Formula & Symmetry & System & Functional & Result \\
\hline
Sn3SiO8 & R-3 & +3% uniaxial strain along [11-20] & MACE-MPA-0 (machine-learned potential) & volume 11 Å³/atom \\
ordered Ga1.5Al0.5NSb & Pmm2 & - & DFT (PBE) & density of states within about 0.2 eV of the Fermi level 0.316 states/eV per atom \\